Calculated properties

Crystal, Case, Theory, Remark, Energy above the polar Pca2_1 film [meV per formula unit]
t-phase HfO2 (space group P42/nmc), "epitaxially strained to the (011) plane of the polar phase at +2% biaxial strain, in its own lowest-energy orientation", HSE06 on r²SCAN+rVV10 geometries, "the same calculation in r2SCAN+rVV10 missed its lab check; the tetragonal cell is distorted, and is tetragonal only on average", 73.9